Simulation summary

Crystal & Symmetry & System & Method & Remark & Result \\
\hline
ZrSn2S6 & P-31m & sheet, 2 layers & HSE06+D3 & - & EA 5.66 eV \\
Ta$_{3}$Mo & Immm & (010) facet, 9.2 Å slab & DFT (PBEsol) & - & electron work function 4.76 eV \\
CuSbF$_{6}$ & Fm$\bar{3}$m & substitutional Sn on the Sb site, substituted fraction x = 1/4 & DFT (PBEsol) & - & energy of substitution -0.93 eV \\
LaScGa$_{2}$ & P4/mmm & substitutional Ba on the La site, substituted fraction x = 1/8 & r2SCAN meta-GGA & - & a-axis lattice constant 3.566 Å; cell length c 7.148 Å; ⟨d$_{NN}$⟩ (dopant site, 14-fold coordination) 3.428 Å; atomic volume change ΔΩ/Ω$_{0}$ 1.226 % \\
rock salt NpTe & - & (110) facet, 10.8 Å slab & MACE-MPA-0 (machine-learned potential) & - & surface energy σ 0.81 J/m² \\
RuCoCu & - & (10-10) film, about 9 Å thick, with palladium in place of the outermost copper & HSE06 hybrid DFT & - & calculated electronic band gap 0.00 eV \\
Ta$_{2}$NbRu & Fm$\bar{3}$m & neutral vacancy on the Ta sublattice, 32-atom supercell & DFT-LDA & - & electronic density of states near the Fermi level (within about 0.4 eV) 0.777 states/eV per atom \\
Cs$_{2}$SnF$_{6}$ & Fm$\bar{3}$m & - & WC & doubtful: it includes the strain energy of another functional's geometry & ΔH$_{f}$ -2.77 eV/atom \\
AlB2-type MnB$_{2}$ & - & - & PBEsol+DMFT & - & largest lasting magnetic moment of any d shell in the paramagnetic regime 1.829 μ_B; maximum instantaneous local moment of a d shell 2.504 μ_B \\
ScHfSn & P4/nmm & (100) facet, 6.3 Å slab & HSE06 hybrid DFT & - & electron work function 3.65 eV \\
Bi$_{2}$Se$_{3}$O$_{10}$ & C2/c & substitutional As on the O site (site 4 of 5), substituted fraction x = 1/20 & r2SCAN meta-GGA & doubtful: the result may have an error that comes from the set-up or the analysis & largest atomic spin magnetic moment 0.192 μ_B \\
tetragonal scheelite BiVO$_{4}$ & I4$_{1}$/a & substitutional Ni on the Bi site, substituted fraction x = 1/4 & r2SCAN meta-GGA & - & a-axis lattice constant 5.036 Å; cell length c 11.51 Å; ⟨d$_{NN}$⟩ (dopant site, 8-fold coordination) 2.425 Å; atomic volume change ΔΩ/Ω$_{0}$ -4.240 % \\